CuHgBeGaTe$_4$ (No. 82); HSE06 with spin-orbit coupling; excess of the least direct gap over the band gap by HSE06 with spin-orbit coupling: 0.00 eV; narrowing of HSE06's band gap by spin-orbit coupling: 0.27 eV
Li$_7$BiS$_2$ (No. 92); HSE06 with spin-orbit coupling; excess of the least direct gap over the band gap by HSE06 with spin-orbit coupling: 0.00 eV; narrowing of HSE06's band gap by spin-orbit coupling: 0.43 eV
BaPbS$_4$ (No. 5); HSE06 with spin-orbit coupling; excess of the least direct gap over the band gap by HSE06 with spin-orbit coupling: 0.12 eV; narrowing of HSE06's band gap by spin-orbit coupling: 0.12 eV
Tl$_2$MgTe$_2$ (No. 72); HSE06 with spin-orbit coupling; excess of the least direct gap over the band gap by HSE06 with spin-orbit coupling: 0.04 eV; narrowing of HSE06's band gap by spin-orbit coupling: 0.29 eV
LiYMgSe$_3$ (No. 12); HSE06 with spin-orbit coupling; excess of the least direct gap over the band gap by HSE06 with spin-orbit coupling: 0.45 eV; narrowing of HSE06's band gap by spin-orbit coupling: 0.12 eV
AgCu$_3$I$_4$ (No. 215); HSE06 with spin-orbit coupling; excess of the least direct gap over the band gap by HSE06 with spin-orbit coupling: 0.00 eV; narrowing of HSE06's band gap by spin-orbit coupling: 0.23 eV
NaBiS$_2$ (No. 12); HSE06 with spin-orbit coupling; excess of the least direct gap over the band gap by HSE06 with spin-orbit coupling: 0.05 eV; narrowing of HSE06's band gap by spin-orbit coupling: 0.81 eV
SiSe (Cmcm); HSE06 with spin-orbit coupling; excess of the least direct gap over the band gap by HSE06 with spin-orbit coupling: 0.07 eV; narrowing of HSE06's band gap by spin-orbit coupling: 0.01 eV
ordered Ga$_{0.25}$Al$_{0.75}$Sb$_{0.75}$As$_{0.25}$ (No. 31); HSE06 with spin-orbit coupling; excess of the least direct gap over the band gap by HSE06 with spin-orbit coupling: 0.14 eV; narrowing of HSE06's band gap by spin-orbit coupling: 0.19 eV
CuIn$_5$Se$_4$S$_4$ (No. 216); HSE06 with spin-orbit coupling; excess of the least direct gap over the band gap by HSE06 with spin-orbit coupling: 0.11 eV; narrowing of HSE06's band gap by spin-orbit coupling: 0.01 eV
SrCu$_2$SiSe$_4$ (No. 121); HSE06 with spin-orbit coupling; excess of the least direct gap over the band gap by HSE06 with spin-orbit coupling: 0.00 eV; narrowing of HSE06's band gap by spin-orbit coupling: 0.00 eV
Mg3AsP (P3m1); HSE06 with spin-orbit coupling; excess of the least direct gap over the band gap by HSE06 with spin-orbit coupling: 0.50 eV; narrowing of HSE06's band gap by spin-orbit coupling: 0.02 eV
K$_3$Na$_2$In$_4$I$_9$ (No. 71); HSE06 with spin-orbit coupling; excess of the least direct gap over the band gap by HSE06 with spin-orbit coupling: 0.07 eV; narrowing of HSE06's band gap by spin-orbit coupling: 0.04 eV
Pb$_5$La$_2$S$_8$ (No. 12); HSE06 with spin-orbit coupling; excess of the least direct gap over the band gap by HSE06 with spin-orbit coupling: 0.00 eV; narrowing of HSE06's band gap by spin-orbit coupling: 0.85 eV
Li6Nb2O7 (P-1); HSE06 with spin-orbit coupling; excess of the least direct gap over the band gap by HSE06 with spin-orbit coupling: 0.16 eV; narrowing of HSE06's band gap by spin-orbit coupling: 0.00 eV
ordered Ba$_{0.5}$Sr$_{0.5}$Cu$_2$Te$_2$ (No. 11); HSE06 with spin-orbit coupling; excess of the least direct gap over the band gap by HSE06 with spin-orbit coupling: 0.02 eV; narrowing of HSE06's band gap by spin-orbit coupling: 0.17 eV
B$_2$AsP (No. 33); HSE06 with spin-orbit coupling; excess of the least direct gap over the band gap by HSE06 with spin-orbit coupling: 0.00 eV; narrowing of HSE06's band gap by spin-orbit coupling: 0.04 eV
CsRbPbS$_3$ (No. 2); HSE06 with spin-orbit coupling; excess of the least direct gap over the band gap by HSE06 with spin-orbit coupling: 0.00 eV; narrowing of HSE06's band gap by spin-orbit coupling: -0.01 eV
Ag$_2$CuSbS$_4$ (No. 121); HSE06 with spin-orbit coupling; excess of the least direct gap over the band gap by HSE06 with spin-orbit coupling: 0.00 eV; narrowing of HSE06's band gap by spin-orbit coupling: 0.01 eV
Sr$_3$Pd$_2$O$_5$ (No. 71); HSE06 with spin-orbit coupling; excess of the least direct gap over the band gap by HSE06 with spin-orbit coupling: 0.09 eV; narrowing of HSE06's band gap by spin-orbit coupling: -0.01 eV
La$_2$BiO$_2$ (No. 64); HSE06 with spin-orbit coupling; excess of the least direct gap over the band gap by HSE06 with spin-orbit coupling: 0.19 eV; narrowing of HSE06's band gap by spin-orbit coupling: 0.10 eV
Cu2MgGeTe4 (I-4); HSE06 with spin-orbit coupling; excess of the least direct gap over the band gap by HSE06 with spin-orbit coupling: 0.13 eV; narrowing of HSE06's band gap by spin-orbit coupling: 0.22 eV
NaHgCl$_3$ (No. 62); HSE06 with spin-orbit coupling; excess of the least direct gap over the band gap by HSE06 with spin-orbit coupling: 0.22 eV; narrowing of HSE06's band gap by spin-orbit coupling: 0.02 eV
kesterite Cu$_2$CdGeS$_4$ (No. 82); HSE06 with spin-orbit coupling; excess of the least direct gap over the band gap by HSE06 with spin-orbit coupling: 0.00 eV; narrowing of HSE06's band gap by spin-orbit coupling: 0.01 eV
SrPbSeIF (No. 129); HSE06 with spin-orbit coupling; excess of the least direct gap over the band gap by HSE06 with spin-orbit coupling: 0.00 eV; narrowing of HSE06's band gap by spin-orbit coupling: 0.48 eV
MgGe$_2$Te$_3$ (No. 164); HSE06 with spin-orbit coupling; excess of the least direct gap over the band gap by HSE06 with spin-orbit coupling: 0.56 eV; narrowing of HSE06's band gap by spin-orbit coupling: 0.07 eV
CuGaTeS (Cc); HSE06 with spin-orbit coupling; excess of the least direct gap over the band gap by HSE06 with spin-orbit coupling: 0.00 eV; narrowing of HSE06's band gap by spin-orbit coupling: 0.08 eV
Sc$_2$TeI$_4$ (No. 229); HSE06 with spin-orbit coupling; excess of the least direct gap over the band gap by HSE06 with spin-orbit coupling: 0.00 eV; narrowing of HSE06's band gap by spin-orbit coupling: 0.29 eV
BaPbSeBrF (No. 129); HSE06 with spin-orbit coupling; excess of the least direct gap over the band gap by HSE06 with spin-orbit coupling: 0.03 eV
BiScO$_3$ (No. 161); HSE06 with spin-orbit coupling; excess of the least direct gap over the band gap by HSE06 with spin-orbit coupling: 0.07 eV; narrowing of HSE06's band gap by spin-orbit coupling: 0.46 eV
Pb$_2$O$_3$ (No. 162); HSE06 with spin-orbit coupling; excess of the least direct gap over the band gap by HSE06 with spin-orbit coupling: 0.44 eV; narrowing of HSE06's band gap by spin-orbit coupling: 0.07 eV
Sr$_4$Bi$_2$O (No. 107); HSE06 with spin-orbit coupling; excess of the least direct gap over the band gap by HSE06 with spin-orbit coupling: 0.16 eV; narrowing of HSE06's band gap by spin-orbit coupling: 0.56 eV